aqueous Ti(OH)3-OTi(OH)3 + Cl⁻ reaction (Ti–O cleavage, TiO2 cluster model), with 3 extra explicit water molecules and 1 M etchant, route where the new group first attaches to the metal
functional: PBE0-D3(BJ)/SMD//B3LYP-D4
remark: this method missed its lab check; includes the metal's uptake of water; the metal may hold too few waters; forms with a further bridge, which can be much lower, were left out
free energy of the pre-reaction complex with respect to the isolated reactants at 25 °C: -11.7 kJ mol⁻¹
free energy of the Ti–Cl bond-forming transition state TS1 relative to the isolated reactants at 25 °C: 50.4 kJ mol⁻¹
ΔG(separated reactants → intermediate) at 25 °C, with the bond still intact and a new ligand other than water on the metal: 35.2 kJ mol⁻¹
Gibbs free energy change ΔG on going from the separated reactants to the second TS (Ti–O scission) at 25 °C: 53.8 kJ mol⁻¹
relative Gibbs energy of the post-reaction complex (25 °C, separated reactants as zero): 34.3 kJ mol⁻¹

α-cristobalite SiO2(101) with 4.9 single Si-OH groups per nm², reaction O-Sn(NMe2)3* → O-Sn(NMe2)(NMeCH2)* + HNMe2 (hydrogen transfer between ligands; following O-H* + Sn(NMe2)4 → O-Sn(NMe2)3* + HNMe2; the grafted Sn is bonded to one O of the surface), 1.63 nm² slab cell
functional: transition-state theory on ωB97M-V//r2SCAN+rVV10 with a CCSD(T) cluster correction
remark: not checked against measurements; a lower path may exist
log10 of the rate coefficient for crossing the barrier, in s⁻¹, at 100 °C: -14.9
log10 of the rate coefficient for crossing the barrier, in s⁻¹, at 200 °C: -9.1
log10 of the rate coefficient for crossing the barrier, in s⁻¹, at 300 °C: -5.4
log10 of the rate coefficient for crossing the barrier, in s⁻¹, at 400 °C: -2.7

reaction Ru(dmpd)2(g) + 28 H2O(g) → Ru(s) + 14 CO2(g) + 39 H2(g), dmpd: 2,4-dimethylpentadienyl
functional: ωB97M(2) with measured sublimation enthalpies
remark: the same calculation in ωB97M-V missed its lab check
298 K reaction enthalpy: 11.84 eV

TiN (Fm-3m), (221) surface, unreconstructed, vicinal to N-ended (111), second lowest-energy edge termination in PBEsol at midway chemical potentials, whose least coordinated atom is N with 2 neighbours, with 0.33 more N atoms per period than the crystal and its terraces would have
functional: RPBE on rescaled PBEsol geometries
remark: not checked against measurements; a single point with large forces left, so relaxing it would change the energy; may include a rearrangement that the flat terrace's cell can't make
surface energy γ (chemical potentials midway between the pure elements' limits): 3.94 J/m²

gas-phase electron-impact dissociative ionization e + MoClBr4 → MoBr4⁺ + Cl + 2e
functional: r2SCAN-D4//ωB97X-D3(BJ)
remark: not checked against measurements
thermochemical threshold at 0 K: 10.23 eV

the transition state of the gas-phase reaction Si(CH3)3(N(CH3)2) + Si(OH)(CH3)(OSiH3)2 → Si(CH3)(OSiH3)2(OSi(CH3)3) + HN(CH3)2, singlet path; second reactant: a molecular model of a silanol beside a methyl; surface modeled: a low-k organosilicate
functional: ωB97X-D3(BJ)
d(H–N) of the forming bond: 1.05 angstrom
Mayer bond order of the incipient H···N bond: 0.82

gas-phase electron-impact dissociative ionization In(OSiH3) + e⁻ → SiH3O⁺ (rearranged) + In + 2e⁻
functional: CCSD(T)//ωB97X-D3(BJ)
remark: not checked against measurements
thermochemical threshold at 0 K: 10.66 eV

Pt atom inserted into amorphous Ti42C17N41, inserted into the largest voids, then relaxed, average over sites
functional: r2SCAN
remark: not checked against measurements; a learned potential made the glass; the glass settled further at some sites
solution energy with respect to elemental bulk Pt: 0.41 eV

shorted metal-ferroelectric-metal structure of Pca2_1 ZrO2(111) with Ru(0001) as top and bottom electrodes, 6 cation monolayers, misfit taken up by straining the hcp Ru, atomically abrupt interfaces, no domain walls, polarization referred to the cubic fluorite structure
functional: r2SCAN+rVV10
remark: this method missed its lab check; includes any change in the interface's bonding
Δφ_Bn on switching P from pointing toward the electrode to pointing away from it: -0.23 eV
ferroelectric modulation of the electron barrier height after scaling to a thick film (polarisation away from minus towards the electrode): -0.20 eV
effective interfacial screening length: -0.028 angstrom

CF3C(O)2CHC(O)CF(O)O(a) → CF3C(O)2CHCO(a) + OCFO(a) on the copper (111) surface
functional: harmonic transition-state theory on rev-vdW-DF2
remark: this method missed its lab check on barriers
log10(k_1/s⁻¹), forward step, T = 200 °C: 8.1
log10(k_1/s⁻¹), forward step, T = 300 °C: 9.1
log10(k_1/s⁻¹), forward step, T = 400 °C: 9.8
300 °C reverse rate constant per site at unit coverages, log10(k/s⁻¹): -2.7

free-standing (011) slab of antipolar orthorhombic (Pbca) HfO2 with 5 cation layers, indexing cell: 10.0 × 5.2 × 5.0 Å, adsorbates: none
functional: one-shot HSE06 on r2SCAN+rVV10 orbitals and geometries
remark: not checked against measurements; it may have no barrier to the lower form; only metastable; the k-mesh can miss a band edge
two-surface average ionization energy (IE): 7.31 eV
χ (mean of both faces): 1.66 eV
calculated bandgap (counting any surface states): 5.65 eV

appearance of I⁺ from gaseous SnH2I under electron impact (co-products: SnH2 + 2 e⁻)
functional: B2GP-PLYP-D3(BJ)//ωB97X-D3(BJ)
remark: not checked against measurements
thermochemical threshold at 0 K: 12.02 eV

near-interfacial C DB (three back bonds to Si) with added H in model 3 of a stack of SiO2 on {0001}-oriented 4H-SiC, C-face (000-1) 4H-SiC under study at interface 2 with SiO2, defect depth 0.9 Å in the 4H-SiC
functional: HSE06
remark: one site in one model; a lower structure may be missing; this method missed its lab check
passivation reaction energy referenced to H2 molecules, with the Fermi level at midgap of 4H-SiC (negative = exothermic): -2.22 eV

α-TeO2 (P4_12_12), tungsten substituting for tellurium (WTe)
functional: r2SCAN
closest tungsten–oxygen distance, charge state +2: 1.74 angstrom
Δr(W) from the lattice site, q = +2: 0.12 angstrom
closest tungsten–oxygen distance, charge state 0: 1.73 angstrom
Δr(W) from the lattice site, q = 0: 0.17 angstrom

SiCl4 adsorbed on AlN(0001), with NH2 on three in four of the top Al atoms and NH3 on the rest, coverage 1.00 per nm², intact
functional: r2SCAN+rVV10
remark: not checked against measurements; the slab has an unscreened polarization field; at best metastable, as a reacted form is lower in r2SCAN+rVV10
energy of adsorption, negative when adsorption is favorable: -0.40 eV

single Cu_Si defect 0.5 Å beneath the Si-terminated t-MoSi2(112) surface
functional: rev-vdW-DF2
vertical position of Cu above the clean surface's outermost atoms: -0.23 angstrom
Δr(Cu) relative to the lattice site: 0.26 angstrom
d_min(Cu–Si): 2.33 angstrom
d_min(Cu–Mo): 2.71 angstrom
QTAIM charge of Cu: -0.20 e
max. host atom displacement: 0.53 angstrom

WAl5 (P6_322), stoichiometric composition
functional: PBEsol + transition-state theory with r2SCAN vibrations
remark: the same calculation in r2SCAN missed its lab check on diffusion in compounds; a lower path may exist
activation energy for net-transport (non-tracer) diffusion of W along the c axis at 300 °C: 4.96 eV
log₁₀ of the c-axis W diffusivity for net mass transport (not the tracer diffusivity) in cm²/s at 100 °C: -66.5
log₁₀ of the c-axis W diffusivity for net mass transport (not the tracer diffusivity) in cm²/s at 300 °C: -43.1
log₁₀ of the c-axis W diffusivity for net mass transport (not the tracer diffusivity) in cm²/s at 400 °C: -36.6

clean CoSi2(111) with the surface stacking sequence Si/Co/Si, surface Si atom (bonded to 3 Co and 3 Si, and to Cl of the adsorbate; level with the adsorbate-free surface's top heavy atom) beside reacted SiHCl3 (split into Cl2Si (on Co and Si), H (on Si) and Cl (on Co and Si)), adsorption density 0.91 nm⁻²
functional: RPBE ΔSCF on r2SCAN+rVV10 geometries
remark: its lab check passed, but had no case like this; other products may be lower
Si 2p3/2 core-electron binding energy (CEBE) from E_F on a scale anchored to one measured line: 99.72 eV
binding energy offset of the silicon 2p3/2 photoemission peak from the substrate's own peak: 0.23 eV

Ni2Y (Fd-3m), structure optimized with r2SCAN
functional: r2SCAN with spin–orbit coupling + Boltzmann transport with a constant mean free path
remark: not checked against measurements
[ρ(B) − ρ(0)]/ρ(0) (orbital, B ⊥ J, mean of three axes, Bλ = 100 T nm): 3.2 %
[ρ(B) − ρ(0)]/ρ(0) (orbital, B ⊥ J, mean of three axes, Bλ = 1000 T nm): 62 %
three-axis-averaged longitudinal orbital magnetoresistance at Bλ = 100 T·nm: 0.72 %
three-axis-averaged longitudinal orbital magnetoresistance at Bλ = 1000 T·nm: 11 %

amorphous SiN:H network in which H makes up 20% of the atoms (Si44N62H26 cell), reaction Si-H + HF → Si-F + H2 of one molecule with one Si-H bond, one 1.48 Å bond selected for low TS energy, d(Si–H) = 1.48 Å and d(Si–N) = 1.71, 1.76, 1.79 Å at the attacked Si, leaving H bonded to 1 Si
functional: r2SCAN+rVV10
remark: this method missed its lab check on reaction energies; the glass is a bond-switching model
G(products) − G(reactants) at 25 °C with the by-product in the gas phase and each gas at 1 bar: -1.58 eV
G(products) − G(reactants) at 400 °C with the by-product in the gas phase and each gas at 1 bar: -1.49 eV
G(products) − G(reactants) at 900 °C with the by-product in the gas phase and each gas at 1 bar: -1.41 eV

gaseous RuH(CO), name: carbonylhydridoruthenium
functional: ωB97M-V//ωB97X-D3(BJ)
cation relaxation energy (E_relaxed − E_neutral geometry): -0.21 eV

Be/Sn co-substituted GaN in the layered hexagonal phase, kept flat, with cation-site fractions of 16.7% and 16.7%, respectively, fully relaxed Ga32Be8Sn8N48 supercell, one special quasi-random structure
functional: r2SCAN+rVV10
remark: not checked against measurements
energy difference from the wurtzite phase, E − E_wurtzite: 396.8 meV per formula unit

polar orthorhombic (Pca21) ZrO2 with Ge on 3.12% of the cation sites, stress-free, one quasi-random Zr31GeO64 cell, uniform polarization reversal through the tetragonal structure
functional: r2SCAN
remark: not checked against measurements
switching barrier E_b: 19.9 meV per formula unit
energy difference between the reversed and initial states at fixed dopant positions: 0.1 meV per formula unit
half the switched polarization along c: 46.7 μC cm⁻²

hexagonal La2O3 (P-3m1), interstitial gold atom (Au_i)
functional: r2SCAN with HSE06 band edges
remark: a lower state may be missing; such peaks were too low in GaN
peak photon energy emitted if electron capture by the +3 charge state is radiative: 2.25 eV

anatase TiO2 with 1 Ba for Ti and 1 O vacancy in 16 formula units, lowest arrangement found, stress-free, space group Pm, the ideal anatase cell's axes a ≤ b
functional: LDA
remark: the same calculation in r2SCAN+rVV10 missed its lab check; the anatase cell is partly reconstructed; functionals disagree on whether it's polar; the cell is polar, so this may be a frozen ferroelectric's response
soft-mode frequency along the a axis: 30 cm-1
soft-mode frequency along the b axis: 122 cm-1
soft-mode frequency ω_s in the c direction: 341 cm-1
soft-mode fraction of the ionic dielectric constant along a: 0.56
soft-mode fraction of the ionic dielectric constant along b: 0.11
proportion of the ionic dielectric response along c arising from the soft phonon: 0.27

dissociation of adsorbed Al(CH3)2ClI into adsorbed Al(CH3)2Cl and an adsorbed I atom on Al-terminated γ-TiAl(110)
functional: rev-vdW-DF2
r(Al···I) of the scissile bond in the transition structure: 3.31 angstrom
imaginary frequency of the transition state (magnitude, rigid slab): 43 cm-1
net charge on the adsorbate at the saddle point (Bader partitioning): -0.89 e
change in forward activation energy on including zero-point energy: -0.01 eV

ZrHfO4 (Pc), interstitial nitrogen atom (N_i), polar orthorhombic phase, Hf and Zr in alternate (001) planes, charge -2, spin 1/2, about C1 symmetry, nucleus: Zr with 7 O at 2.08 to 2.49 Å and 1 N at 2.27 Å, 2.27 Å from the atom with the most spin
functional: r2SCAN on HSE06 geometries
remark: this charge is never the stable one
quadrupolar coupling constant of ⁹¹Zr: -30.2 MHz
spin-up minus spin-down electron count in the atom's Voronoi cell: 0.002 electrons

BiCuCa (P6_3/mmc), structure optimized with r2SCAN
functional: r2SCAN with spin–orbit coupling
remark: without dispersion, so weakly bound layers or chains may lie too far apart; its Fermi surface is small, so slight doping could change this greatly; it has a gap, or nearly one, in some functional, so may be no metal
average carrier speed at the Fermi level: 4.58 ×10⁵ m/s

a-InGaZnO4 (cooling rate 3 K/ps), O atom (bonded to 3 In and 1 Zn; 3.47 Å from the defect) at an O vacancy holding one H (charge -1; as H on metal; the missing O was bonded to 1 In, 1 Ga and 2 Zn; nearest metals Ga at 1.7 Å, Zn at 1.9 Å, In at 2.4 Å, Zn at 2.5 Å and Ga at 3.5 Å)
functional: r2SCAN
remark: such values missed their lab check; a learned potential made the glass; it may ionize in a larger cell; metals trap two of the electrons, and in HSE06 such forms are almost never as stable as charge +1
electric quadrupole coupling constant C_Q of the O-17 nucleus: 2.23 MHz
electric field gradient asymmetry parameter: 0.85

amorphous InGaZnO_x (In/Ga/Zn molar ratio 10/1/1), O atom (bonded to 4 In; 4.00 Å from the defect) at interstitial H (charge -1; as H on metal; nearest metals In at 2.0 Å, In at 2.0 Å, In at 2.5 Å, In at 3.0 Å and Zn at 3.1 Å)
functional: HSE06 on r2SCAN geometries
remark: such values missed their lab check; a learned potential made the glass; usually not the lowest form at this charge
electric quadrupole coupling constant C_Q of the O-17 nucleus: 4.21 MHz

amorphous Si3N4 at surface coverages of 4.3 nm⁻² for NH2 and 4.3 nm⁻² for NH, band of the bend of NH bonded to two Si (the highest in wavenumber of 3 such; one mode per cell), lateral cell size 1.2 nm²
functional: rev-vdW-DF2
remark: such values missed their lab check in r2SCAN+rVV10; one small patch, and a learned potential made the glass
wave number (harmonic): 1162 cm-1

gas-phase reaction POCl3 + H2O → POCl2(OH) + HCl
functional: r2SCAN-D4//PBE0-D3(BJ)
remark: not checked against measurements; the barrier from the reactants' complex may be much higher
enthalpy of activation at 298 K (one step, relative to separated reactants): 139.0 kJ mol⁻¹